formula & symmetry & system & functional & highest principal lattice thermal conductivity (LTC) at 300 K from an r2SCAN phonon BTE calculation [W/m·K] & average lattice thermal conductivity κL at 300 K without isotope scattering (Boltzmann transport equation, r2SCAN) [W/m·K] & four-phonon contribution to the total scattering rate of heat-carrying phonons at 300 K (BTE, r2SCAN) [%] & phonon mean-free-path at a normalised accumulated thermal conductivity of 0.5 at 300 K (Peierls–Boltzmann equation, r²SCAN) [nm] & lattice thermal conductivity along the a axis at 300 K from the Boltzmann transport equation with r2SCAN [W/m·K] & b-axis κl at T = 300 K obtained by solving the BTE with the r²SCAN functional [W/m·K] \\
\hline
Lu3Au3Sb4 & I-43d & temperature: 300 & r2SCAN+rVV10 & 1.19 & 1.22 & 5.0 & 39.9 & 1.19 & 1.19 \\
Bi2SnTe4 & R-3m & temperature: 300 & r2SCAN+rVV10 & 1.68 & 1.32 & 9.0 & 26.1 & 1.68 & 1.68 \\
ScAlBr6 & R3 & temperature: 300 & r2SCAN+rVV10 & 2.64 & 1.99 & 10.4 & 23.9 & 2.64 & 2.64 \\
byströmite (MgSb2O6) & - & temperature: 300 & r2SCAN & 32.92 & 29.85 & 2.6 & 112.2 & 27.56 & 27.56 \\